Computed values

Si2N2O on Si(001), Si atom (bonded to 1 O at 1.67 Å and 3 N at 1.69 to 1.71 Å; 1.6 Å from the defect's centre; 1.4 Å into the amorphous Si2N2O from the interface) at an N vacancy (charge +1; 0.7 Å into the amorphous Si2N2O from the interface) in a stack
functional: r2SCAN ΔSCF on HSE06 geometries
remark: atoms' shifts narrowly missed their lab check; one small model of the interface; atoms move off their sites; the frozen core made Si's shifts 12% too large in test molecules; includes this model's interface dipole
Si 2p CLS vs. the average BE inside defect-free Si: 2.75 eV

clean Co(0001), ordered monolayer of the carboxylic acid C12H22O2 (R-COOH → RCOO* + ½ H2, R = undec-10-enyl), 4.76 molecules per nm², 1 per cell
functional: r2SCAN+rVV10 on rev-vdW-DF2 geometries
remark: this kind of calculation missed its lab check; such changes were mostly too negative
work function shift relative to the uncoated surface: -1.27 eV